With r2SCAN+rVV10, we obtain for a w-Al0.86Sc0.14N(0001) capacitor (Mo(111) electrodes, shorted, V = 0) (8 cation planes thick, ordered alloy with zigzag chains of the rarer cation, bcc Mo strained to fit the film, abrupt single-domain model, at the interface that the polarization points away from) (remark: not checked against measurements; the electrode is strained by up to 5.8%) a surface density of contacts between the film's Sc and the electrode's Mo of 6.6 per nm², a shortest distance from a film scandium atom to an electrode molybdenum atom of 3.00 Å and a mean contact distance between the film's scandium and the electrode's molybdenum atoms of 3.35 Å. With r2SCAN+rVV10, we obtain for a w-Al0.67Sc0.33N(0001) capacitor (Mo(110) electrodes, shorted, V = 0) (8 cation planes thick, ordered alloy with zigzag chains of the rarer cation, bcc Mo strained to fit the film, abrupt single-domain model, with 1 N added for each outermost cation at its top interface, polarized away from the top interface, at the interface that the polarization points toward) (remark: not checked against measurements; an electrode reconstructed) a surface density of contacts between the film's Sc and the electrode's Mo of 15.7 per nm², a shortest distance from a film scandium atom to an electrode molybdenum atom of 2.80 Å and a mean contact distance between the film's scandium and the electrode's molybdenum atoms of 3.44 Å.